Computed values

formula  system  method  remark  V(r = 2 Å) [eV]  V(r = 2.2 Å) [eV]  V(r = 2.4 Å) [eV]  V(r = 2.6 Å) [eV]  V(r = 2.8 Å) [eV]  V(r = 3 Å) [eV]
single gas-phase pair of neutral He and Re atoms  lowest-lying state found, measured from the free-atom dissociation limit  scalar-relativistic MP2  not checked against measurements; lacks spin-orbit coupling, which matters here  0.991  0.633  0.395  0.239  0.140  0.078